Calculated properties

r²SCAN predicts that the (0001) twin boundary in WC-type TaN (pulled along its normal at 0 K with the lateral lattice held, 16-site bicrystal 2.9 Å across at its narrowest with boundaries 11 Å apart, 520 eV cutoff, strain counted from the clean bicrystal's length, tension positive) has a tensile stress at 18% strain of 83.6 GPa, a tensile stress at 18.75% strain of 82.9 GPa and a tensile stress at 19.5% strain of 82.1 GPa.